Simulation summary

r2SCAN gives IrAl (CsCl prototype), Σ3 (111)[1-10] symmetric tilt grain boundary, Ir on Al site (substituting on the most compressed Al site, one antisite atom per 0.62 nm²) (remark: not checked against measurements; the antisite atom relaxes over 1 Å off that site) a solute segregation energy, referenced to a substitutional site in bulk IrAl (negative values favour segregation) of -1.79 eV.